First-principles data

Within WC, Y5Ru4Ga (space group P4/mmm, tetragonal) (remark: doubtful) is found to have an electronic DOS in a window of about ±0.2 eV centered on the Fermi energy of 0.744 states/eV per atom.
Bismuth-site nickel (site 2 of 2) in beta-bismuth tantalate (25% Ni doping) was studied in rev-vdW-DF2+U, where its net spin magnetic moment per cell equals 1 μB and its maximum local spin moment equals 1.084 μB.